Computed values

When NaBa3IrO6 in R-3c is calculated with r2SCAN, the magnetization M is 0.00 Bohr magnetons per atom.
We ran r2SCAN on Sr3TiRuO7 in I4mm and found that its magnetization M is 0.17 Bohr magnetons per atom.
We ran r²SCAN+U on CaCo2F6 in P-31m and found that its magnetization M is 0.67 Bohr magnetons per atom.
When Ruddlesden–Popper bilayer strontium ruthenate in I4/mmm is calculated with r2SCAN, the magnetization M is 0.34 Bohr magnetons per atom.
We ran r2SCAN on Al2IrO6 in P42/mnm and found that its magnetization M is 0.00 Bohr magnetons per atom.
When Eu2FeH6 in Fm-3m is calculated with r2SCAN, the magnetization M is 1.56 Bohr magnetons per atom.
We ran r2SCAN on MnTh2N3 in Immm and found that its magnetization M is 0.00 Bohr magnetons per atom.
We ran r2SCAN on LiGdO2 in Pnma and found that its magnetization M is 0.00 Bohr magnetons per atom.
We ran r²SCAN+U on szmikite (MnSO4·H2O) and found that its magnetization M is 0.00 Bohr magnetons per atom.
When Fe4O5 in Cmcm is calculated with r²SCAN+U, the magnetization M is 0.00 Bohr magnetons per atom.
We ran r2SCAN on LaCrAsO in P4/nmm and found that its magnetization M is 0.00 Bohr magnetons per atom.
We ran r²SCAN+U on double perovskite Ca2CoWO6 and found that its magnetization M is 0.00 Bohr magnetons per atom.